First-principles data

PBE run on InAlSb2 (space group P3m1), +2.4% biaxial strain in the (0001) plane finished: lattice constant a = 4.640 Å, lattice constant c = 7.389 Å, density = 4.644 g/cm³, mean distance to the nearest neighbour = 2.769 Å, shortest distance from Al to its first shell of neighbours = 2.710 Å, longest distance from Al to its first shell of neighbours = 2.795 Å
PBE run on Ba2O9SrTi3 (space group Pm, monoclinic), under biaxial strain of +1.6% in the (001) plane finished: lattice constant a = 4.130 Å, lattice constant b = 4.030 Å, lattice constant c = 11.93 Å, density = 5.434 g/cm³, mean distance to the nearest neighbour = 2.069 Å, shortest distance from Sr to its first shell of neighbours = 2.653 Å
r2SCAN run on MoN2W (space group Pmma, orthorhombic), uniaxial strain ε = +3% along [010] finished: lattice constant a = 5.693 Å, lattice constant b = 2.933 Å, lattice constant c = 4.894 Å, density = 12.51 g/cm³, mean distance to the nearest neighbour = 2.178 Å, shortest distance from Mo to its first shell of neighbours = 2.201 Å
PBE run on NbO6Pb2Ti (space group P4mm, tetragonal) finished: lattice constant a = 5.694 Å, lattice constant c = 4.040 Å, mean distance from the Nb site to its 6 nearest neighbours = 2.020 Å
PBE run on Te3Y, nanosheet finished: lattice constant a = 4.341 Å, mean distance to the nearest neighbour = 3.138 Å, height between the outermost atoms = 9.162 Å
PBEsol run on W5GeSi9 (space group Imm2), -2.4% uniaxial strain along [010] finished: lattice constant a = 3.238 Å, lattice constant b = 15.71 Å, lattice constant c = 7.889 Å, density = 10.30 g/cm³, mean distance to the nearest neighbour = 2.592 Å, shortest distance from W to its first shell of neighbours = 2.577 Å
r2SCAN run on HfZrO4 (space group R-3m), at 1.5 GPa finished: lattice constant a = 3.573 Å, lattice constant c = 17.50 Å, density = 8.589 g/cm³, mean distance to the nearest neighbour = 2.179 Å, shortest distance from O to its first shell of neighbours = 2.171 Å, longest distance from O to its first shell of neighbours = 2.204 Å
PBE run on HfSeTe, nanosheet finished: lattice constant a = 3.857 Å, mean distance to the nearest neighbour = 2.752 Å, height between the outermost atoms = 3.350 Å, shortest distance from Hf to its first shell of neighbours = 2.675 Å, longest distance from Hf to its first shell of neighbours = 2.907 Å
PBE run on AlCa2O6Ta (space group P4/mmm, tetragonal) finished: lattice constant a = 3.911 Å, lattice constant c = 7.789 Å, density = 5.354 g/cm³, mean distance to the nearest neighbour = 2.058 Å
PBE+D3(BJ) run on Ga4Te3S (space group P3m1) finished: lattice constant a = 3.974 Å, lattice constant c = 16.25 Å, density = 5.184 g/cm³, mean distance to the nearest neighbour = 2.523 Å, shortest distance from Te to its first shell of neighbours = 2.648 Å, longest distance from Te to its first shell of neighbours = 2.654 Å
PBEsol run on Zr2TaNb2N5 (space group R3m), -1.5% biaxial strain in the (0001) plane finished: lattice constant a = 3.102 Å, lattice constant c = 39.00 Å, density = 9.489 g/cm³, mean distance to the nearest neighbour = 2.196 Å, shortest distance from Nb to its first shell of neighbours = 2.186 Å, longest distance from Nb to its first shell of neighbours = 2.222 Å
PBE run on Fe2Co3Au3 (space group Pmmm) finished: lattice constant a = 3.803 Å, lattice constant b = 3.831 Å, lattice constant c = 7.620 Å, density = 13.15 g/cm³, mean distance to the nearest neighbour = 2.623 Å
PBE run on Hf2O10Zr3 (space group I4/mmm, tetragonal) finished: lattice constant a = 3.606 Å, lattice constant c = 25.50 Å, density = 7.919 g/cm³, mean distance to the nearest neighbour = 2.205 Å, shortest distance from Zr to its first shell of neighbours = 2.212 Å, longest distance from Zr to its first shell of neighbours = 2.214 Å
PBE+D3(BJ) run on FeI2P2Ta (space group P-6m2, hexagonal), under biaxial strain of -1.6% in the (0001) plane finished: lattice constant a = 3.375 Å, lattice constant c = 12.02 Å, density = 7.735 g/cm³, mean distance to the nearest neighbour = 2.539 Å, shortest distance from Fe to its first shell of neighbours = 2.265 Å, longest distance from Fe to its first shell of neighbours = 2.265 Å
PBEsol run on AsGaIn2P2 (space group Imm2, orthorhombic) finished: lattice constant a = 4.102 Å, lattice constant b = 12.27 Å, lattice constant c = 5.818 Å, density = 4.947 g/cm³, mean distance to the nearest neighbour = 2.437 Å
PBE run on SiSn (space group Imm2, orthorhombic), under biaxial strain of +2.4% in the (001) plane finished: lattice constant a = 4.350 Å, lattice constant b = 4.400 Å, lattice constant c = 17.91 Å, density = 4.267 g/cm³, mean distance to the nearest neighbour = 2.596 Å, shortest distance from Si to its first shell of neighbours = 2.498 Å